Q: What does r2SCAN+rVV10 give for a rearranged form of hydroxylated tetragonal SrTiO3(001), SrO-ended, with OH that bridge two Sr and lattice OH, after adsorbing 1.7 HF per nm² (1.21 nm² cell)?
A: The mean Bader charge before modification of surface Sr bonded to 1 F of the added atoms is 1.63 e, the mean net atomic charge (Bader) after modification, surface Sr with 1 added F neighbors is 1.65 e, the mean interatomic distance, prior to modification, along the Sr–O back bonds that stay intact, for surface Sr binding 1 added F is 2.601 Å and the mean bond distance from surface Sr carrying 1 added F to its back-bonded O neighbours, intact bonds, after modification is 2.698 Å.